Computed values

We ran r2SCAN+rVV10//rev-vdW-DF2 on the step in which adsorbed Ru(CH2CHCHCH2) and adsorbed O react to give adsorbed Ru(CH2CHCHCH) and adsorbed OH on Ru(0001) (remark: the same calculation in rev-vdW-DF2 missed its lab check) and found that its activation barrier with respect to the separately adsorbed reactants is 1.64 eV.

When MoCl4_ads + BH2_ads → MoCl3_ads + BH2Cl_ads over Mo(321) is calculated with RPBE//rev-vdW-DF2 (remark: the barrier may be too low, as DFT didn't follow the whole path; a much lower path may exist; only an estimate, as no saddle converged; a reactant or product has no intact minimum), the activation barrier with respect to the separately adsorbed reactants is 1.80 eV.